Q: What does r2SCAN meta-GGA give for interstitial H in amorphous In-Sn oxide (In:Sn = 5:1) (charge +1, as a hydroxyl whose O is bonded to In at 2.11 Å, In at 2.19 Å, In at 2.39 Å, with the next O 1.48 Å from H) (remark: a learned potential made the glass; this method's wavenumbers just missed their lab check)?
A: The calculated harmonic O-H stretch frequency is 2503 1/cm, the interatomic distance of the O–H bond is 1.028 angstrom and the net atomic charge of H from Bader analysis is 0.64 e.

Q: What does r2SCAN meta-GGA give for an additional iridium atom in the amorphous La2Hf2O7 matrix (net charge +1, mean of the cells) (remark: not checked against measurements; a learned potential made the glass; a lower path may be missing)?
A: The effective migration barrier over 10 Å, measured from the lowest site is 2.69 eV.

Task: estimate the r²SCAN ΔSCF result for an O atom (of a hydroxyl; neighbours Ga at 2.03 Å (which has 6 O), Zn at 2.12 Å (5 O), In at 2.20 Å (6 O); H at 1.008 Å; 1.01 Å from the defect) at interstitial H (charge -1; as a hydroxyl; nearest metals Zn at 2.3 Å, Zn at 2.4 Å, In at 2.6 Å, Ga at 2.6 Å and Ga at 2.7 Å) in amorphous In-Ga-Zn oxide (In:Ga:Zn = 2:3:1) (remark: a learned potential made the glass; metals trap two of the electrons, and in HSE06 such forms are almost never as stable as charge +1; includes a lasting rearrangement of the glass; without the cell's charged background, about 0.2 eV higher per unit of positive charge).
Answer: O 1s core-level binding energy shift relative to the O average in the defect-free film 0.67 eV

Task: estimate the rev-vdW-DF2 on r²SCAN+rVV10 geometries result for the reaction Zn-O + H2 → Zn-H + H-O of one molecule with one Zn-O bond in amorphous-phase InGaZnO4 (averaged over 3 representative bonds) (remark: barely checked against measurements; a learned potential made the glass; probably about 0.2 eV too low, to judge by coupled cluster on molecules; the search is unsure in glasses with a metal; reducing the cations instead may be far more favourable).
Answer: relative TS energy ΔETS (w.r.t. the gas-phase reactant and guest-free glass) 1.60 eV

Q: What does ωB97X-D3(BJ) give for the reactant complex of the gas-phase ligand exchange InF3 + SiH2Cl2 → InHF2 + SiHCl2F (singlet)?
A: The S_rel (298 K, 1 bar, separated reactants as zero) is -147.4 J/(mol K), the In–Cl distance for the extra bond between the two reactants is 2.56 angstrom, the MBO(In–Cl) for the additional bond between reactants 1 and 2 is 0.38 and the Hirshfeld partial charge summed over the first reactant's atoms is -0.17 e.

Q: What does r²SCAN-D4/SMD//B3LYP-D4 give for the aqueous cleavage of the Ga-O bond of Ga(OH)F(H2O)-OGa(OH)2(H2O) (a cluster model of Ga2O3) by H2O2 (keeping its O-O bond) (3 further explicit waters, etchant at 1 mol/L, a path on which the metal first binds the new group) (remark: this method missed its lab check; the change with temperature is unreliable; the metal has fewer neighbors than in many solids, so may react far more easily than its film; the metal may hold too few waters; ωB97M-V's barriers on metals are below measured ones; forms with a further bridge, which can be much lower, were left out)?
A: The log10 of the Eyring rate constant per bond (s⁻¹) at 80 °C and 1 M etchant is 7.5.

Q: What does DFT-LDA give for Ga-Y codoped zincblende AlN with 4.17% and 4.17% of the cations replaced, respectively (zero stress, one Al44Ga2Y2N48 special quasirandom structure (SQS)) (remark: not checked against measurements)?
A: The unit-cell parameter a is 4.382 angstrom.

Q: What does transition-state theory with Eckart tunneling on r²SCAN-D4//ωB97X-D3(BJ) give for the gas-phase insertion MoHCp(CO)3 + SiF2 → Mo(SiHF2)Cp(CO)3 (remark: the same calculation in ωB97M-V missed its lab check on rates; part of the path wasn't followed, so the barrier may be higher; may be far slower at low pressure)?
A: The log₁₀[k∞(100 °C)/(cm³ molec⁻¹ s⁻¹)] is -24.9, the log₁₀[k∞(200 °C)/(cm³ molec⁻¹ s⁻¹)] is -22.8, the log₁₀[k∞(300 °C)/(cm³ molec⁻¹ s⁻¹)] is -21.3 and the log₁₀[k∞(400 °C)/(cm³ molec⁻¹ s⁻¹)] is -20.3.